DFT results

Compound & Space group & Case & observed & Method & γ$_{surf}$ [J m⁻²] \\
\hline
hcp Zr (10-10) surface & - & film thickness 16.5 Å & Zr (α (hcp), P63/mmc): mean surface energy = 1.9 J/m² & MEAM (force field) & 2.16 \\
TiSb2 & I4/mcm & (101) surface, 10.8 Å film & - & DFT (r2SCAN) & 0.95 \\